rev-vdW-DF2//r²SCAN+rVV10 predicts that the ligand transfer F* + GeCl4 → Cl* + GeFCl3, which hands Cl to a top Si atom (originally bonded to 3 O and 1 F) on (101) surface of α-cristobalite SiO₂ with 4.9 F/nm² (in-plane supercell area: 1.63 nm2) (remark: not checked against measurements) has an E_ads of the reactant prior to reaction (more negative = stronger binding) of -0.30 eV, a ΔE (separated reactants → separated products) of 0.60 eV, a reaction energy before product desorption, relative to the separated reactants of 0.38 eV and a product desorption energy of 0.22 eV.